Computed values

Calculations on the band of the C-H stretch of CH3 bonded to N (the highest in wavenumber of 3 such; one mode per cell) at the reacting site after the step N-H* + SiMe2(NMe2)2 → N-SiMe(NMe2)2* + CH4 on β-Si3N4(0001) surface terminated with 6.0 NH2 and 6.0 NH per nm² (simulation cell of 1.5 nm²) with PBEsol (remark: not checked against measurements; the product may have lower forms; rough, from few k-points) yield an IR band intensity per simulation cell (sum over both field directions parallel to the surface) of 0.5 km/mol.
Calculations on Au2Ga in Cmc21 (r2SCAN-relaxed structure, a < c < b) with r2SCAN with spin–orbit coupling yield an areal ballistic conductance for transport normal to the (111) plane of 0.303 ×10¹⁵ S/m².
With rev-vdW-DF2, we obtain for *SiHI2 → *SiI2 + *H on NbSi2(10-12) (Si-terminated) (remark: not checked against measurements; the surface itself rearranges) a ΔE_rxn (species adsorbed separately) of -0.33 eV.
With ωB97M-V/SMD//B3LYP-D4, we obtain for the cleavage of the Si–H bond in the silicon cluster model SiH(SiH3)2–H by HF in aqueous solution (3 additional explicit H₂O, etchant at 1 mol L⁻¹, associative reaction path) (remark: this method missed its lab check; the change with temperature is unreliable) a ΔG‡ at 80 °C (maximum rise in G from the reactants or any prior minimum) of 94.8 kJ/mol and a log10 of the Eyring rate constant per bond (s⁻¹) at 80 °C and 1 M etchant of -1.2.
Calculations on one H2 molecule in hydrogenated amorphous SiCN with 39 atomic percent hydrogen (simulated as Si36N22C28H54) (most favorable site in one cell, center to nearest glass atom 2.59 Å before insertion, shortest contact after insertion 2.61 Å for H–H) with r2SCAN on r2SCAN+rVV10 geometries (remark: not checked against measurements; the glass is a bond-switching model) yield an E(host + dissolved gas) − E(host) − E(free gas) of -0.05 eV.
Calculations on SiH2Cl2(a) → SiHCl2(a) + H(a) on NiSi(111)-Ni/Si with optB88-vdW//rev-vdW-DF2 (remark: not checked against measurements) yield a ΔE_rxn (species adsorbed separately) of -1.24 eV.
With ωB97M-V//r2SCAN+rVV10, we obtain for SiH3(NMe2) adsorbed on bare amorphous InGaZnO4 (coverage 0.86 per nm², reacted: split into SiC2H8N (on O and Zn) and H (on Ga), 1 Si-H bond opened) (remark: not checked against measurements; one small patch, and a learned potential made the glass; other products may be lower) an energy change on reactive adsorption of the gas-phase molecule (negative if exothermic) of -3.28 eV.
Calculations on the gas-phase dissociative ionization e⁻ + SiH2(OEt) → SiH2⁺ + OEt + 2 e⁻ with CCSD(T)//ωB97X-D3(BJ) (remark: not checked against measurements; a structure keeps a stray imaginary mode) yield a thermodynamic energy threshold E_thr at 0 K of 12.83 eV.
With rev-vdW-DF2, we obtain for Mo/N-terminated β-Mo2N(001) with adsorbed MoO2(HCl)(NH) (remark: some starts fell apart, so it may be short-lived) a Bader charge on the adsorbate (net) of -1.29 e, a Δφ on adsorption at 1.08 nm² per adsorbate of 0.23 eV and an ω_max of the adsorbate (harmonic) of 3409 cm⁻¹.
Calculations on the reaction Si-C + H2 → Si-H + H-C of one molecule with one Si-C bond in amorphous organosilica (SiCOH) with a quarter of its siloxane linkages replaced by Si-CH2-Si (represented by Si32C16O48H32) (at the bond with the most stable TS found) with r2SCAN+rVV10 (remark: barely checked against measurements; the glass is a bond-switching model; probably about 0.2 eV too low, to judge by coupled cluster on molecules) yield a ΔE‡ relative to the molecule's lowest minimum beside the bond of 2.59 eV.
With rev-vdW-DF2, we obtain for the band of the bend of GeH bonded to three Si (2 modes per cell) at the reacting site before the step Cl* + H* → HCl(g) (at two bonded surface atoms (Si-Cl and Ge-H)) on H-terminated Si(110) (apart from the reaction site) (simulation cell of 1.3 nm²) (remark: not checked against measurements) an IR intensity per cell with the field normal to the surface of 1.4 km/mol.
Calculations on the reaction Si-N + HF → Si-F + H-N of one molecule with one Si-N bond in Si2N2O (amorphous) (transition state at one 1.75 Å bond chosen for its low TS energy, attacked Si coordinated by 4 N, leaving N by 3 Si at 115° and 154° to that bond) with r2SCAN+rVV10 (remark: a learned potential made the glass; the attacked bond doesn't fully break) yield a ν_imag (rest of the glass frozen) of 100 cm⁻¹, a d(Si–N) between the attacked and leaving atoms of 1.89 angstrom, an interatomic distance from the attacked Si center to the F of the reacting molecule of 2.37 angstrom, a distance of the transferred hydrogen atom from the molecule's fluorine atom of 1.37 angstrom and a r(leaving N···transferred H) of 1.12 angstrom.
Calculations on the decomposition HCHO* → HCO* + H* over MnP-structured RhSi (011), Si termination, axes b < a < c with RPBE//rev-vdW-DF2 (remark: not checked against measurements) yield a ΔE_rxn (species adsorbed separately) of 0.39 eV.
Calculations on one H2 molecule in Si27C18O45H54 supercell representing low-k OSG (SiCOH) with 2 terminal methyls per 3 Si (most favorable site in one cell, center to nearest glass atom 2.69 Å before insertion, shortest contact after insertion 2.53 Å for H–H) with r2SCAN+rVV10 (remark: not checked against measurements; the glass is a bond-switching model) yield an E(host + dissolved gas) − E(host) − E(free gas) of -0.10 eV and a solution-energy zero-point correction ΔE_ZPE of 0.06 eV.
With r2SCAN + Boltzmann transport with a constant mean free path, we obtain for LaPd in Cmcm (r2SCAN-relaxed structure, a < c < b) (remark: this method missed its lab check) an apparent carrier density 1/(e·abs(⟨RH⟩)) at 295 K of 9.76 ×10²² cm⁻³ and a ratio of Hall mobility to mean free path (in nm) at 295 K of 0.522 cm²/(V s).
With CCSD(T)//ωB97X-D3(BJ), we obtain for the loss of H⁻ from C2H5 on gas-phase electron attachment to leave neutral CH3CH (parent molecule: ethyl radical) (remark: not checked against measurements; a ground state's spin is unsure) a thermodynamic energy threshold E_thr at 0 K of 3.85 eV.
With rev-vdW-DF2//r2SCAN+rVV10, we obtain for the reaction O-H* + MoO2Br2 → O-MoO2Br* + HBr at a full inhibitor layer of acetic acid (bound by AcOH + OH* → C2H3O2* + H2O; 3.4 per nm²), less one molecule per cell, on OH-terminated amorphous SiO2 (4.1 OH nm⁻²) (supercell area of 1.45 nm²) (remark: not checked against measurements; one patch of a glass that a learned potential made; the slab has a lower form) a transition-state energy relative to the separated reactants of 0.21 eV, an activation barrier relative to the adsorbed state of 0.84 eV, a ΔETS, inhibited minus uninhibited surface, each at its best site of 0.06 eV, an E(adsorbed products) − E(separated reactants) of -0.13 eV and an overall energy change of reaction from isolated reactants to isolated products of 0.21 eV.
With ωB97X-D3(BJ), we obtain for gaseous FeF2(CO)3⁻ (doublet, anion of: tricarbonyldifluoroiron) (remark: a ground state's spin is unsure) a min. Hirshfeld spin on one CO ligand of -0.03 and a maximum net Hirshfeld spin population (α − β) on one metal-bound CO of 0.01.
With r2SCAN-D4//ωB97X-D3(BJ), we obtain for the gas-phase dissociative ionization e⁻ + SnCl2(OMe2) → SnCl(OMe2)⁺ + Cl + 2 e⁻ (remark: not checked against measurements) a thermodynamic energy threshold E_thr at 0 K of 10.25 eV.
Calculations on a free-standing (-111) film of 5 cation layers cut from monoclinic (P21/c) HfO2 (with 3 H2O taken up on each face per 44 Å² cell) with r2SCAN+rVV10 (remark: not checked against measurements) yield a (d_1,2 − d_bulk)/d_bulk for cation planes numbered from the surface (mean over both sides of the slab) of -0.1 % and a (d_2,3 − d_bulk)/d_bulk for cation planes numbered from the surface (mean over both sides of the slab) of 0.2 %.
Calculations on an unsupported (100) film with a thickness of 1.14 nm, made of Rh in Fm-3m (6 monolayers) with PBEsol + non-self-consistent spin-orbit coupling on rescaled r2SCAN geometries yield an electronic density of states at the Fermi energy, N(EF) of 1.28 states/(eV atom).
With HSE06//r2SCAN+rVV10, we obtain for the reaction HF(g) → HF(surface, split or whole) on otherwise bare In2O3(111) slab in the bixbyite structure carrying 10.1 adsorbed HF per nm² (cell area 1.78 nm²) (remark: not checked against measurements; a rebuilt layer, which a real surface needn't reach) a mean reaction energy between zero coverage and this coverage of -1.11 eV and a coverage-averaged reaction energy, 6.8 nm⁻² → this coverage of -0.81 eV.
With r2SCAN+rVV10, we obtain for the reaction C6H6N* + H2O → aniline + OH* at a full inhibitor layer of aniline (bound by aniline → C6H6N* + ½ H2; 1.9 per nm²) on bare Ru(0001) (1.57 nm² cell) a zero-point energy correction to the transition-state energy relative to the separated reactants of -0.01 eV.
Calculations on I atom transfer from adsorbed SiCl2I2 to the Si-terminated C54-TiSi2(111) surface, leaving SiCl2I* with harmonic transition-state theory on RPBE//rev-vdW-DF2 yield a log10 of the reverse rate constant in s⁻¹ at 300 °C, per site at unit coverages of 1.7 and a log10 of the reactive sticking probability at 300 °C of -10.7.